DFT results

Formula, Case, Functional, Remark, Result
V_O + Cl near the interface of a-Al2O3 on bixbyite In2O3(001), located in bixbyite-type In2O3 at a distance of 4.7 Å from interface 1, HISS, one site in one model; not checked against measurements, "chlorine binding energy (positive when bound, relative to the free atom) for a charge-conserving reaction at q = +1 2.96 eV; binding energy relative to an isolated Cl atom (positive when bound) with the Fermi level at the valence band maximum of bixbyite In2O3 -0.35 eV; E_b vs. free Cl atom (E_F = E_v + E_g/2 in bixbyite In2O3, > 0 if bound) 1.43 eV; binding energy relative to an isolated Cl atom with the Fermi level at the conduction band minimum of bixbyite In2O3 (positive = bound) 2.80 eV"
V_O–Cl complex near the a-Al2O3/a-InGaZnO4 interface, "d_int = 0.4 Å (in a-Al2O3, from interface #2)", r2SCAN, one site in one model; not checked against measurements, "chlorine binding energy (positive when bound, relative to the free atom) for a charge-conserving reaction at q = +1 3.16 eV"
V_O–Cl complex near the a-SiO2/a-InGaZnO4 interface, "d_int = 6.4 Å (in a-InGaZnO4, from interface #1)", HISS, one site in one model; not checked against measurements, "chlorine binding energy (positive when bound, relative to the free atom) for a charge-conserving reaction at q = +1 3.96 eV; dissociation energy for release of a free Cl atom, E_F = E_CBM of a-InGaZnO4 3.13 eV"
"As dangling bond (backed by one Al, one Ga and one In) with added Cl near the interface of Al2O3 on As-terminated In0.5Ga0.5As(001)", "site in In0.5Ga0.5As, distance to interface 2 = 0.8 Å, lower (001) face with As termination, next to Al2O3", HISS, "one site in one model; the carrier is trapped on other atoms nearby; the site was built around H, so may be tight; a lower structure may be missing; a nearby site is lower; a lower state of another sort isn't counted; not checked against measurements", "chlorine binding energy (positive when bound, relative to the free atom) for a charge-conserving reaction at q = 0 2.28 eV"